r²SCAN gives LiSn$_{2}$I$_{5}$ (C2, monoclinic) a smallest first-neighbour distance of iodine of 2.893 Å and a longest center-to-vertex distance in the I coordination polyhedron of 3.454 Å.
r²SCAN predicts that CsI$_{2}$ (C2/m, monoclinic) has a smallest first-neighbour distance of iodine of 2.883 Å and a longest center-to-vertex distance in the I coordination polyhedron of 3.295 Å.
r²SCAN gives Tl$_{2}$HfBr$_{2}$I$_{4}$ (C2/m, monoclinic) a smallest first-neighbour distance of iodine of 2.861 Å and a longest center-to-vertex distance in the I coordination polyhedron of 2.861 Å.